crystal & symmetry & functional & formation energy from the elements [eV atom⁻¹] \\
\hline
trigonal Zr₅TlB₈Bi & P3m1, no. 156 & r2SCAN+rVV10 & -0.87 \\
rhombohedral WTeO₆ & R3̄, no. 148 & r2SCAN+rVV10 & -1.67 \\
monoclinic HgBe₇Te₈ & C2, no. 5 & r2SCAN meta-GGA & -0.41 \\
rhombohedral Mg₂Ta₃Mo₂Si₂N₁₀ & R3m, no. 160 & r2SCAN meta-GGA & -1.14 \\
tetragonal Tb₂Pd₂Pb & P4/mbm, no. 127 & r2SCAN meta-GGA & -0.92 \\
cubic Si₃₁C & I4̄3m, no. 217 & r2SCAN meta-GGA & 0.04 \\
hexagonal BaCa₂H₅F & P6̄2m, no. 189 & r2SCAN meta-GGA & -1.19 \\
NaCaO(OH) & P21 & r2SCAN+rVV10 & -2.17 \\
monoclinic Hg₂GeTe₂Se₂ & C2, no. 5 & r2SCAN+rVV10 & -0.19 \\
rhombohedral Nb₄CH₃S₈ & R3m, no. 160 & vdW-DF3-opt2 & -0.89 \\
monoclinic Cd₃₁CmPTe₂₃S₈ & Cm, no. 8 & r2SCAN+rVV10 & -0.59 \\
Y2Th4SnSe12 & C2/m & r2SCAN meta-GGA & -1.83 \\